{"formula": "Ta3B2", "sg": "P4/mbm, #127", "case": "substitutional Cu on the Ta site (12-fold site), 16.7% Cu doping", "xc": "BEEF-vdW", "electronic density of states near the Fermi level (within about 0.4 eV) [states/eV per atom]": 0.256}
{"formula": "ZrAg2RbCsTe4", "sg": "P2, #3", "case": "neutral Ag monovacancy (site 2 of 2), 36-atom supercell, elemental reference states", "xc": "DFT (PBEsol)", "formation energy E_f [eV]": 1.29}
{"formula": "Co2IrCr(001) surface", "sg": "Cmcm, #63", "case": "4.0-Å-thick slab", "xc": "PET-OMat-S (machine-learned potential)", "surface formation energy [J/m²]": 2.36}
{"formula": "Mg4CuGa", "sg": "C2/c", "case": "(001) surface, 4.8 Å film", "xc": "DFT (LDA)", "electron work function [eV]": 3.16}
{"formula": "NbRuCu", "sg": "I4mm", "case": "(110) surface, 4.6 Å film", "xc": "hybrid DFT (HSE06)", "calculated VBM–CBM gap [eV]": 0.00}
{"formula": "CdMgI4", "sg": "P2/m, #10", "case": "isolated sheet, 1-layer slab", "xc": "DFT (LDA)", "cleavage energy [J/m²]": 0.18}
{"formula": "HfScSb", "sg": "P4/nmm, #129", "case": "neutral native Sc interstitial, simulation box of 24 atoms", "xc": "TM", "electronic density of states near the Fermi level (within about 0.4 eV) [states/eV per atom]": 0.832}
{"formula": "AlPd2Y3(110) surface", "sg": "P4/mmm, #123", "case": "9.8-Å-thick slab", "xc": "MS-B86bl", "remark": "doubtful: it includes the strain energy of another functional's geometry", "surface formation energy [J/m²]": 1.05}
{"formula": "SnGa6AgCa2", "sg": "P-4m2, #115", "case": "neutral Ca monovacancy, simulation box of 30 atoms", "xc": "DFT (r2SCAN)", "average displacement of first-nearest-neighbor atoms away from the defect site [Å]": -0.020, "largest host-atom relaxation distance [Å]": 0.076}
{"formula": "GaIn5P5Sb", "sg": "Pmm2, #25", "case": "neutral In monovacancy (site 2 of 5), 24-atom supercell, elemental reference states", "xc": "hybrid DFT (HSE06)", "remark": "doubtful: it includes the strain energy of another functional's geometry", "formation energy E_f [eV]": 2.84}
{"formula": "Hf2ZrIrAu2Al3", "sg": "Amm2", "case": "neutral Au vacancy, 36-atom cell", "xc": "vdW-DF-C09", "electronic density of states near the Fermi level (within about 0.4 eV) [states/eV per atom]": 0.596}
{"formula": "WTi2Si2C5", "sg": "R3m", "case": "N substituting for C (site 3 of 5), 1 in 20", "xc": "DFT (PBEsol)", "substitution energy E_sub [eV]": -2.75}
{"formula": "InGa4P4As", "sg": "Imm2", "case": "Sn substituting for Ga (site 3 of 4), 1 in 12", "xc": "hybrid DFT (HSE06)", "calculated widest gap in the density of states around E_F [eV]": 1.476, "calculated HOMO-LUMO energy gap ΔE_HL [eV]": 0.000}
{"formula": "Cu5Ge", "sg": "C2/m, #12", "case": "neutral Ge on the Cu site (site 2 of 3), 36-atom simulation cell, Cu-rich chemical potentials", "xc": "DFT (r2SCAN)", "formation energy E_f [eV]": 0.75}
{"formula": "YRu2GeP", "sg": "I4mm", "case": "Cu substituting for Ru, 1 in 10", "xc": "DFT (r2SCAN)", "electronic density of states near the Fermi level (within about 0.4 eV) [states/eV per atom]": 0.412}
{"formula": "Zn6Mg2Cs2AsP5", "sg": "Fmm2, #42", "xc": "DFT (r2SCAN)", "ρ [g/cm3]": 4.300, "average nearest-neighbor distance [Å]": 2.607, "lattice parameter a [Å]": 8.194, "b lattice parameter [Å]": 8.393, "c [Å]": 21.03, "As–neighbour distance averaged over the 4 closest atoms [Å]": 2.629}
{"formula": "SnAg4Sr2Ge3", "sg": "C222, #21", "case": "substitutional Pd on the Ag site (site 1 of 3), 1-in-12 replacement", "xc": "DFT (r2SCAN)", "electronic density of states near the Fermi level (within about 0.4 eV) [states/eV per atom]": 0.408}
{"formula": "Cd4BeSSe4", "sg": "R3m, #160", "xc": "DFT (r2SCAN)", "formation energy [eV per atom]": -0.74}
{"formula": "MgSn5Te6", "sg": "C2/m", "case": "(010) surface, 13.2 Å film", "xc": "HISS", "conduction band minimum below the vacuum level [eV]": 3.92}
{"formula": "InMg2N(11-20) surface", "sg": "R-3m, #166", "case": "4.8-Å-thick slab", "xc": "DFT (r2SCAN)", "surface formation energy [J/m²]": 1.29}
{"formula": "Ag2PdY3(11-20) surface", "sg": "P-3m1, #164", "case": "5.0-Å-thick slab", "xc": "HSEsol", "remark": "doubtful: it includes the strain energy of another functional's geometry", "surface formation energy [J/m²]": 1.07}
{"formula": "Ga4TeSe2S", "sg": "Pm, #6", "xc": "PBEsol+D3(BJ)", "hole effective mass (harmonic mean over directions) [m_e]": 0.293}
{"formula": "Ti2GeO6", "sg": "P42/mnm", "case": "(001) surface, 13.2 Å film", "xc": "hybrid DFT (HSE06)", "surface formation energy [J/m²]": 1.99}
{"formula": "Al6PAs5(100) surface", "sg": "C2, #5", "case": "17.9-Å-thick slab", "xc": "r2SCAN+D3(BJ)", "calculated VBM–CBM gap [eV]": 1.33}